First-principles data

| Formula | Case | Functional | Remark | Change in adsorption energy relative to the clean surface (positive = weaker binding) [eV] |
|---|---|---|---|---|
| atomic H adsorbed on Ru(10-15) precovered with 2.4 Me-amd per nm² | 1.69 nm² cell, Me-amd: N,N'-dimethylacetamidinate | RPBE//rev-vdW-DF2 | the same calculation in rev-vdW-DF2 missed its lab check on clean surfaces; the clean surface's cell may differ in width | 0.11 |